Formula & Functional & Remark & Result \\
\hline
Fm-3m Al(111)/P4_2/mnm TaO2(100) & r2SCAN+rVV10 & - & work of separation 1.40 J/m²; shortest distance across 1.81 Å; contact potential -0.157 eV \\
P-3m1 ZrS2(0001)/P-3m1 MgO2H2(0001) & r2SCAN+rVV10 & - & work of separation 0.261 J/m²; shortest distance across 2.46 Å; interface dipole 0.996 eV \\
P4_2/mnm MgH2(100)/Fm-3m SnTe(100) & r2SCAN+rVV10 & - & work of separation 0.451 J/m²; shortest distance across 2.14 Å; interface dipole -0.0589 eV \\
P4_2/mnm MgF2(110)/C2/c Nb2O5(100) & r2SCAN+rVV10 & - & work of separation 0.797 J/m²; shortest distance across 2.09 Å; interface dipole 0.453 eV \\
Fm-3m Pt(100) on I-42m Cu2HgGeS4(001) & r2SCAN+rVV10 & this method failed a lab check: work of separation & work of separation 1.79 J/m² \\
P63/mmc PdTe(10-10) on Pm-3m FeNi3(110) & r2SCAN+rVV10 & - & work of separation 2.39 J/m²; shortest distance across 2.51 Å; contact potential 0.532 eV \\
Fm-3m Al(111) on P-31m SrSb2O6(10-11) & r2SCAN+rVV10 & this method failed a lab check: work of separation & work of separation 1.95 J/m² \\
I41/a CaWO4(001) on P4/mmm TlAlF4(001) & r2SCAN+rVV10 & - & work of separation 0.200 J/m²; shortest distance across 3.16 Å; interface dipole 0.452 eV \\
R-3m Sb(0001)/C2/m NbSb2(20-1) & r2SCAN+rVV10 & - & work of separation 0.566 J/m²; shortest distance across 2.99 Å; contact potential -0.789 eV \\
P2_13 PtAl(110)/P6_3/mmc Ru(10-11) & r2SCAN+rVV10 & - & work of separation 3.99 J/m²; shortest distance across 2.40 Å; contact potential -0.342 eV \\
I4/mmm In(110) on Cmcm VB(010) & r2SCAN+rVV10 & - & work of separation 3.04 J/m²; shortest distance across 2.66 Å; contact potential 0.130 eV \\
Ni(111) bonded to LaInO3(100) (orthorhombic perovskite structure) & r2SCAN+rVV10 & this method failed a lab check: a work of adhesion's change between two substrates & work of separation 1.77 J/m²; work of adhesion (at most twice the metal's surface energy) 1.77 J/m²; contact angle 106 degrees \\
F-43m GaP(110)/P2_1/c LaTaO4(100) & r2SCAN+rVV10 & - & work of separation 0.997 J/m²; shortest distance across 1.98 Å; interface dipole 1.93 eV \\
P63/mmc YCuO2(10-10) on Pnma SrH2(100) & r2SCAN+rVV10 & - & work of separation 1.17 J/m²; shortest distance across 1.91 Å; interface dipole -0.236 eV \\
Fm-3m Rh2P(110) on P-4m2 CdZnTe2(100) [zincblende (110)] & r2SCAN+rVV10 & this method failed a lab check: work of separation & work of separation 1.29 J/m² \\
Pm-3n V3Sn(110)/P6_3/mmc Ru(0001), coincidence cell 3 & r2SCAN+rVV10 & - & work of separation 5.67 J/m²; shortest distance across 2.30 Å; contact potential -1.33 eV \\
Ni(111) bonded to ZrN(001) (rock salt structure) & r2SCAN+rVV10 & - & work of separation 3.18 J/m²; work of adhesion (at most twice the metal's surface energy) 3.18 J/m²; contact angle 73.4 degrees; spacing 2.26 Å \\
P2_1/m ZrTe3(001)/F-43m BAs(110) & r2SCAN+rVV10 & this method failed a lab check: work of separation & work of separation 0.211 J/m² \\
F-43m GaSb(110)/R-3m CuInO2(01-12) & r2SCAN+rVV10 & - & work of separation 1.05 J/m²; shortest distance across 1.96 Å; interface dipole 0.367 eV \\
P-3m1 SrMg2N2(10-11)/R-3c Al2O3(01-12), coincidence cell 2 & r2SCAN+rVV10 & - & work of separation 1.40 J/m²; shortest distance across 1.92 Å; interface dipole -1.59 eV \\
P4_2/mnm MgF2(100)/P4/nmm LaSF(001) & r2SCAN+rVV10 & - & work of separation 0.543 J/m²; shortest distance across 2.39 Å; interface dipole 0.236 eV \\
P-3m1 SnSe2(0001)/Fm-3m PoO2(111) & r2SCAN+rVV10 & - & work of separation 0.409 J/m²; shortest distance across 3.41 Å; interface dipole -0.378 eV \\
P6_3/mmc Li3P(0001)/R-3m RbTbSe2(0001) & r2SCAN+rVV10 & - & work of separation 0.434 J/m²; shortest distance across 2.53 Å; interface dipole 3.17 eV \\
P63/mmc WB2(0001) on P-3m1 CaMg2Bi2(0001) & r2SCAN+rVV10 & this method failed a lab check: work of separation & work of separation 2.05 J/m² \\
Fm-3m HoS(100) on Pm-3m NbIr3(100) & r2SCAN+rVV10 & - & work of separation 3.52 J/m²; shortest distance across 2.64 Å; contact potential -2.67 eV \\
C2/c K2PaF7(001)/P4_2/mnm SnO2(110) & r2SCAN+rVV10 & - & work of separation 1.12 J/m²; shortest distance across 2.10 Å; interface dipole -0.968 eV \\
Pbam Ca2SnO4(010) on P63mc ZnO(0001)A & r2SCAN+rVV10 & - & work of separation 2.21 J/m²; shortest distance across 1.92 Å; interface dipole -0.304 eV \\
R-3c Ti2O3(01-12)/P-62m TaN(10-11) & r2SCAN+rVV10 & - & work of separation 1.97 J/m²; shortest distance across 2.05 Å; contact potential -1.19 eV \\
Ba(110) bonded to Ta2C(01−12) (anti-CdI2 structure) & r2SCAN+rVV10 & - & work of separation 1.64 J/m²; work of adhesion (at most twice the metal's surface energy) 0.798 J/m²; contact angle 0 degrees; spacing 2.38 Å \\
Pm-3n Nb3Te(110)/Pnma Ru2Si(010) & r2SCAN+rVV10 & - & work of separation 5.13 J/m²; shortest distance across 2.56 Å; contact potential -1.27 eV \\
R3c BiAlO3(11-20)/Pna2_1 CdP2(100) & r2SCAN+rVV10 & - & work of separation 0.962 J/m²; shortest distance across 2.21 Å; interface dipole 0.227 eV \\
Im-3m Nb(110) on R3m RbIO3(11-20) & r2SCAN+rVV10 & this method failed a lab check: work of separation & work of separation 5.13 J/m² \\